β-Si3N4(0001) surface terminated with 6.0 NH2 and 6.0 NH per nm², band of the free N-H stretch of hydrogen-bonded NH2 bonded to Hf and Si (the lower in wavenumber of 2 such; one mode per cell) at the reacting site before the step N-H* + N-Hf(NH2)3* → (N)2Hf(NH2)2* + NH3 (earlier: HfCl4 binds at N-H and loses Cl as HCl, then NH3 replaces the grafted group's Cl with NH2, releasing HCl (three times)), 1.5 nm² cell
functional: rev-vdW-DF2
remark: such values missed their lab check in r2SCAN+rVV10
harmonic frequency ω: 3365 cm⁻¹

α-cristobalite SiO2(101) slab bearing 4.9 single silanols (≡Si-OH) per square nanometer of surface, band of the bend of CH bonded to two C and Ru (mixed with the skeletal bend at CH bonded to two C and Ru; the 6th highest in wavenumber of 6 such; 5 modes per cell) at the reacting site after the step O-H* + RuCpEt(CO)2 → O-Ru(C5H5)(CO)2* + C2H6, 1.6 nm² cell
functional: rev-vdW-DF2
remark: such values missed their lab check in r2SCAN+rVV10; the product may have lower forms
harmonic freq. (intensity-weighted avg.): 821 cm⁻¹

α-Al2O3 in R-3c, Hf on Al's site next to interstitial O, charge -1, C1 symmetry, local vibrational mode: the highest of 3
functional: r²SCAN
remark: its lab check passed, but had no case like this
harmonic frequency ω: 996 cm⁻¹
harmonic vibrational frequency (80-site supercell, single k-point): 998 cm⁻¹
harmonic wavenumber after ¹⁶O → ¹⁸O isotopic substitution of the defect's oxygen: 979 cm⁻¹

adsorbate-free Ru(0001), band of the Ru-C stretch of C bonded to O and Ru (one mode per cell) at the reacting site after the step W(CO)6 → W(CO)5* + CO*, 1.0 nm² cell
functional: rev-vdW-DF2
remark: such values missed their lab check in r2SCAN+rVV10; the product may have lower forms
harmonic frequency ω: 473 cm⁻¹

HfO2(-111) (monoclinic, hydroxylated, terminal OH 2.3/nm², bridging OH 2.3/nm²), band of the Si-O stretch of O bonded to Hf and Si (one mode per cell) at the reacting site after the step O-H* + SiH3(NSi2H6) → O-SiH3* + disilazane, 1.3 nm² cell
functional: r²SCAN+rVV10
remark: such values missed their lab check in r2SCAN+rVV10; the product may have lower forms
harmonic frequency ω: 876 cm⁻¹
harmonic frequency with H replaced by D: 871 cm⁻¹

monoclinic zirconium oxide in P21/c, Ca-N pair (CaZr–NO), charge +3, at a 3-fold site of O, C1 symmetry, local vibrational mode: the highest of 3, mainly a stretch of O-N
functional: r²SCAN
remark: its lab check passed, but had no case like this; the structure may be metastable in r2SCAN
harmonic frequency ω: 1381 cm⁻¹
harmonic vibrational frequency with the defect's ¹⁴N replaced by ¹⁵N: 1355 cm⁻¹
harmonic vibrational frequency with ¹⁸O substituted for ¹⁶O at an O site 1.24 Å from the defect N atom: 1349 cm⁻¹

amorphous InGaZnO4 with 6.9 OH per nm², band of the symmetric Ga-O stretch of OH bonded to Ga and W (mixed with the bend of OH bonded to Ga and W; one mode per cell) at the reacting site after the step O-WF5* + H2O → O-WF4(OH)* + HF (earlier: WF6 binds at O-H and loses F as HF), 1.2 nm² cell
functional: PBEsol
remark: such values missed their lab check in r2SCAN+rVV10; one small patch, and a learned potential made the glass; the product may have lower forms
harmonic frequency ω: 601 cm⁻¹

otherwise H-saturated Si(110) surface, band of the Sn-H stretch of SnH3 bonded to Si (one mode per cell) at the reacting site after the step SnH4(g) → SnH3* + H* (at two bonded surface atoms (bare Si and bare Si)), 1.3 nm² cell
functional: r²SCAN+rVV10
remark: the product may have lower forms
harmonic frequency ω: 1927 cm⁻¹
anharmonic wavenumber estimated from a Morse potential: 1862 cm⁻¹
harmonic frequency with H replaced by D: 1369 cm⁻¹